Calculated properties

intermediate complex in the ligand exchange WOF4 + AlI3 → WOF3I + AlFI2 in the gas phase, singlet spin state, has both the bonds the reaction breaks and those it forms, lies off the path / ωB97X-D3(BJ) / r_Al–F (bond formed during the reaction): 1.83 Å / Mayer bond order of the new Al–F bond made by the reaction: 0.57